Calculated properties

Within DFT-r2SCAN, Mg3Rh2Pd (space group #123) is found to have an ε_1 at 633 nm of -8.4 and an Im(ε) at 633 nm of 16.